First-principles data

Q: What does r²SCAN give for Pd5In6 (Immm)?
A: The mean atomic volume is 18.6 Å^3/atom.

Task: estimate the r²SCAN result for Mn2Cu (P-1).
Answer: electric field gradient Vzz at Cu -1.84 ×10²¹ V/m², asymmetry parameter of the electric field gradient at Cu 0.23, Cu quadrupolar coupling constant CQ (absolute value) 9.80 MHz and highest zero-field quadrupole resonance frequency of the Cu nuclei 4.94 MHz

Task: estimate the r²SCAN result for RhZrHf (P4/mmm, No. 123).
Answer: electric field gradient Vzz at Hf 8.28 ×10²¹ V/m², asymmetry parameter of the electric field gradient at Hf 0.00, Hf quadrupolar coupling constant CQ (absolute value) 674 MHz, highest zero-field quadrupole resonance frequency of the Hf nuclei 145 MHz, electric field gradient Vzz at Zr 2.83 ×10²¹ V/m² and asymmetry parameter of the electric field gradient at Zr 0.00

Q: What does HSE give for SrAg₂K₂Cl₆ (C2/m, No. 12)?
A: The calculated Eg is 4.41 eV.

Q: What does r2SCAN+U give for NpBaO₃ (Pnma, No. 62)?
A: The number of electrons in occupied 5p states per Ba atom is 5.9, the normalized first moment of the occupied Ba 5p projected density of states about the VBM is -12.24 eV, the number of electrons in occupied 6d states per Np atom is 1.5, the normalized first moment of the occupied Np 6d projected density of states about the VBM is -3.74 eV, the number of electrons in occupied 5f states per Np atom is 3.8 and the normalized first moment of the occupied Np 5f projected density of states about the VBM is -0.83 eV.

Q: What does r2SCAN+rVV10 shifted to the HSE06 gap give for SnC₅ONH₄SCl (P1̄, No. 2)?
A: The RI (long-wavelength limit) is 2.02, the electronic part of the relative permittivity (εel) is 4.07, the 589 nm refractive index is 2.11, the birefringence Δn at long wavelengths is 0.348, the refractive-index anisotropy at 589 nm is 0.404 and the Abbe value is 14.

Task: estimate the r²SCAN result for Co₉YGe₄ (I4/mcm, No. 140).
Answer: average volume of yttrium atoms by Bader partitioning 15.2 Å3, average volume of cobalt atoms by Bader partitioning 11.9 Å3 and average volume of germanium atoms by Bader partitioning 14.8 Å3

Task: estimate the r2SCAN+rVV10 result for PaLi₂K₂Te₄ (C2/m, No. 12).
Answer: modulus of the Pa atomic spin moment with SO coupling 0.97 Bohr magnetons